Computed values

hydroxylated wurtzite ZnO(0001) (5.6 bridging OH/nm²), O atom (in HO2; bonded to O, and to 2 Zn of the surface) of the adsorbed product of the step OH* + H2O2 → OOH* + H2O, coverage = 0.92/nm2; r²SCAN ΔSCF on r²SCAN+rVV10 geometries (remark: not checked against measurements; the slab has an unscreened polarization field; the product may have lower forms); O 1s CLS, initial-state component, relative to O bonded to H and O in H₂O₂(g): -2.89 eV
SiO₂(101) (α-cristobalite, single SiOH: 4.9 nm⁻²), O atom (in C10H24N3O3W; bonded to 2 O) of the adsorbed product of the step O-W(NtBu)2(NMe2)* + O3 → O-W(NtBu)2(NMeCH2-OOOH)* (earlier: W(NtBu)2(NMe2)2 binds at O-H and loses NMe2 as HNMe2), coverage = 0.61/nm2; r²SCAN ΔSCF on r²SCAN+rVV10 geometries (remark: its lab check passed, but had no case like this; the product may have lower forms); initial-state contribution to the O 1s core-level shift relative to the substrate peak: 3.38 eV